Within r2SCAN+rVV10, CsHoTe2 (P63/mmc, no. 194) is found to have a crystallographic density Dx of 6.00 g/cc and an energy relative to competing phases of -84 meV atom⁻¹.

LiGe2N3 (Cmc21, no. 36) (temperature: 300) was studied in Boltzmann equation in the hybrid HSE06, where its HSE06-BTE ⟨κl⟩ at 300 K equals 48.14 W/m·K, its lowest directional lattice thermal conductivity at 300 K from the Boltzmann transport equation with HSE06 equals 37.63 W/m·K, its max/min LTC anisotropy at 300 K (DFT-HSE06 + BTE) equals 1.51, its mode-averaged relative phonon linewidth ⟨Γ/ω⟩ (HSE06 + BTE, 300 K) equals 0.50 % and its relative coherence contribution to the lattice thermal conductivity at 300 K (BTE, HSE06) equals 0.00 %.

ScNb2O6 (P21/c, no. 14) was studied in DFT-r2SCAN (remark: the magnetic order is undecided), where its net spin moment equals 0.10 μB/atom.

Li8Ag (I4/mmm, no. 139) was studied in DFT-r2SCAN, where its theoretical bandgap energy equals 0.00 eV.

Ga2SiTe (I-42d, no. 122) was studied in r2SCAN's bands fitted to HSE06's (with spin-orbit coupling), where its band-gap energy of the bands employed, from HSE06 with spin-orbit coupling (SOC) equals 1.24 eV.

Within r2SCAN+rVV10, the (001) HgIn6Te4 surface (P-1, no. 2) is found to have a γ_surf of 0.37 J/m2.

Y2Bi2O (C2/m, no. 12) was studied in r2SCAN+rVV10, where its net spin moment equals 0.00 μB/atom.

AgCd2AlSe4 (I-42m, no. 121) was studied in DFT-HSE06, where its theoretical minimum direct energy gap equals 1.81 eV, its bandgap calculated with spin–orbit coupling (SOC) equals 1.74 eV, its crystallographic density Dx equals 5.22 g/cc and its energy relative to competing phases equals -1 meV atom⁻¹.